Calculated properties

Calculations on monoclinic SrH₂PbO₂BrCl [Cm] with PBEsol yield an average volume per atom of 18.1 Å³/atom.